Calculated properties

SnZnCa2BaSiO8 [P3] by HSE06+BSE -> refractive index n at 589 nm with electron-hole interaction 2.006
ZnGeO3 [P21/m] by HSE06+BSE -> refractive index n at 589 nm with electron-hole interaction 1.887
Al2Ge2O7 [C2/c] by HSE06+BSE -> refractive index n at 589 nm with electron-hole interaction 1.759
gadolinium stannate (Gd2Sn2O7) [C2/m] by HSE06+BSE -> refractive index n at 589 nm with electron-hole interaction 1.895
SrHOBr [P6_3mc], lattice parameters set to SrHOCl values by HSE06+BSE -> refractive index n at 589 nm with electron-hole interaction 1.888
GeHfO3 [Pm-3m], 3 GPa by HSE06+BSE -> refractive index n at 589 nm with electron-hole interaction 2.995
GaBN2 [P3m1] by G0W0+BSE -> refractive index n at 589 nm with electron-hole interaction 2.240
Ge3Si3N8 [R3] by G0W0+BSE -> refractive index n at 589 nm with electron-hole interaction 2.247
As2O3 [R3m] by HSE06+BSE -> refractive index n at 589 nm with electron-hole interaction 2.023 [experiment: As2O3 (cubic (arsenolite), Fd-3m): refractive index = 1.755 (single crystal, at 589 nm)]
InSnGaF6 [P3] by HSE06+BSE -> refractive index n at 589 nm with electron-hole interaction 2.085
strontium chloride (SrCl2) [P-3m1] by G0W0+BSE -> refractive index n at 589 nm with electron-hole interaction 1.703 [experiment: SrCl2 (Fm-3m): refractive index = 1.65 (at 589 nm)]
LuHO2 [P2_1/m] by HSE06+BSE -> refractive index n at 589 nm with electron-hole interaction 1.967
AlYGeO5 [Pbam], sheared by +3.38% between the [100] and [001] axes by HSE06+BSE -> refractive index n at 589 nm with electron-hole interaction 1.959
Mg2AlSbN4 [Pmn21] by G0W0+BSE -> refractive index n at 589 nm with electron-hole interaction 2.305
Nb2Mg4O9 [P321], P321 ordering, 8% unlike pairs by HSE06+BSE -> refractive index n at 589 nm with electron-hole interaction 2.174
AlB6P7 [R3] by HSE06+BSE -> refractive index n at 589 nm with electron-hole interaction 3.287
LaYAl2O6 [P4/mmm] by G0W0+BSE -> refractive index n at 589 nm with electron-hole interaction 2.102
orthorhombic-I hafnia by HSE06+BSE -> refractive index n at 589 nm with electron-hole interaction 2.220 [experiment: HfO2 (phase not stated): refractive index = 1.95 (infrared)]
zinc gallate spinel, uniaxial strain ∥ [001]: +1.6% by HSE06+BSE -> refractive index n at 589 nm with electron-hole interaction 2.001 [experiment: unstrained ZnGa2O4 (spinel, Fd-3m): refractive index = 2.074 (single crystal, at 300 nm, ellipsometry)]
pyrite-type silica by HSE06+BSE -> refractive index n at 589 nm with electron-hole interaction 1.898 [experiment: SiO2 (amorphous, fused quartz): refractive index = 1.46 (visible)]
PbAs2O6 [P-31m], lattice parameters set to PbV2O6 values by HSE06+BSE -> refractive index n at 589 nm with electron-hole interaction 2.168 [experiment: unstrained PbAs2O6 (P-31m): refractive index = 2.2 (at 589 nm)]
SnGeO4 [I-4m2] by G0W0+BSE -> refractive index n at 589 nm with electron-hole interaction 1.977
arsenic(III) chloride (AsCl3) [R-3], 6 GPa by G0W0+BSE -> refractive index n at 589 nm with electron-hole interaction 2.309
β-TeO2 [Pbca] by HSE06+BSE -> refractive index n at 589 nm with electron-hole interaction 2.362 [experiment: refractive index = 2.18 (tellurite, orthorhombic, at 671 nm)]
HgF2 [Pnma] by G0W0+BSE -> refractive index n at 589 nm with electron-hole interaction 1.948
AlGaMgS3Se [Cm] by HSE06+BSE -> refractive index n at 589 nm with electron-hole interaction 2.489
ordered Sr0.5Ca0.5Mg2O3 [C2/m], (001) plane strained biaxially by +1% by HSE06+BSE -> refractive index n at 589 nm with electron-hole interaction 1.935
InSiO3 [P-31m], -2% uniaxial strain along [1-100] by G0W0+BSE -> refractive index n at 589 nm with electron-hole interaction 1.908
CdBeO2 [I-42d] by HSE06+BSE -> refractive index n at 589 nm with electron-hole interaction 2.219
orthorhombic zinc silicon nitride by HSE06+BSE -> refractive index n at 589 nm with electron-hole interaction 2.297 [experiment: ZnSiN2 (Pna21): refractive index = 2.205 (film, at 676.4 nm, along c, TE max guided mode, assumed to be n_z)]
ordered CdAlSi0.5Ge0.5O4F [C2], uniaxial strain ∥ [010]: -1.6% by HSE06+BSE -> refractive index n at 589 nm with electron-hole interaction 1.857
TaLuN2O [P2_1/c] by HSE06+BSE -> refractive index n at 589 nm with electron-hole interaction 2.918